Simulation summary

Crystal	System	Theory	Remark	Result
Si(OEt)4 adsorbed on bare Ta(110)	coverage 0.81 per nm², intact	vdW-DF2	the same calculation in r2SCAN+rVV10 missed its lab check; at best metastable, as a reacted form is lower in r2SCAN+rVV10	adsorption energy (negative if bound) -1.27 eV
NH3 adsorbed on Mo(321) precovered with 1.2 C6H6 per nm²	1.67 nm² cell	r²SCAN+rVV10//rev-vdW-DF2	the same calculation in rev-vdW-DF2 missed its lab check on clean surfaces	adsorption energy (negative if bound) -1.16 eV
Pt(CH3)2(CO)2 adsorbed on Si-terminated PtSi(011) (axes b < a < c) precovered with 15.8 Si per nm²	1.58 nm² cell	optB88-vdW//rev-vdW-DF2	the same calculation in rev-vdW-DF2 missed its lab check on clean surfaces; the surface itself rearranges; the search may have missed a lower arrangement of the layer	adsorption energy (negative if bound) -1.33 eV
CO over fluorinated c-In2O3(111) (bixbyite, 10.1 F per nm²)	coverage 0.56 per nm², intact	r²SCAN+rVV10	not checked against measurements; one of several forms of this termination	adsorption energy (negative if bound) -0.59 eV
BH3 adsorbed on Ir(211) precovered with 12.8 F per nm²	1.09 nm² cell	optB88-vdW//rev-vdW-DF2	the same calculation in rev-vdW-DF2 missed its lab check on clean surfaces; the layer rearranges into a higher form than its reference, and a lower one may exist	adsorption energy (negative if bound) -1.72 eV
SiH3CH3 on Si-terminated hexagonal MoSi2(10-11)	-	r²SCAN+rVV10//rev-vdW-DF2	the same calculation in rev-vdW-DF2 missed its lab check	adsorption energy (negative if bound) -0.32 eV; formation energy (against CH4(g), SiH4(g) and H2(g)) -0.06 eV
W(NtBu)2(NMe2)2 adsorbed on bare AlN(10-10)	coverage 0.59 per nm², intact	r²SCAN+rVV10	not checked against measurements; at best metastable, as a reacted form is lower in r2SCAN+rVV10	adsorption energy (negative if bound) -4.84 eV
atomic F adsorbed on Si-terminated tetragonal WSi2(112) precovered with 9.6 F per nm²	1.24 nm² cell	r²SCAN+rVV10//rev-vdW-DF2	the same calculation in rev-vdW-DF2 missed its lab check on clean surfaces; the surface itself rearranges; may include a further rebuilding of the surface	adsorption energy (negative if bound) -4.69 eV; change in adsorption energy from the clean surface (positive if weaker) 0.91 eV
O2 adsorbed on Ru(0001) precovered with 1.9 Me-amd per nm²	1.59 nm² cell, Me-amd: N,N'-dimethylacetamidinate	optB88-vdW//rev-vdW-DF2	the same calculation in rev-vdW-DF2 missed its lab check on clean surfaces; an adsorbed state may be short-lived; only a state on top of the layer, and a chemisorbed one may have been missed	adsorption energy (negative if bound) -0.47 eV
NH(CH3)2 adsorbed on clean Ag(111)	coverage 0.87 per nm², intact	vdW-DF2	the same calculation in r2SCAN+rVV10 missed its lab check	adsorption energy (negative if bound) -0.58 eV
RhCl(CO)2* on O-precovered Rh(211), 7.5 O nm⁻²	1.07 nm² cell	rev-vdW-DF2	this method missed its lab check on clean surfaces; the layer rearranges into a higher form than its reference, and a lower one may exist	adsorption energy (negative if bound) -2.85 eV
Ru(Me-amd)2(CO)2 adsorbed on Al/Ru-terminated RuAl(110)	Me-amd: N,N'-dimethylacetamidinate	RPBE//rev-vdW-DF2	the same calculation in rev-vdW-DF2 missed its lab check; some starts fell apart, so it may be short-lived	adsorption energy (negative if bound) -0.65 eV; formation energy (against Ru(s), CH4(g), NH3(g), H2O(g) and H2(g)) 14.60 eV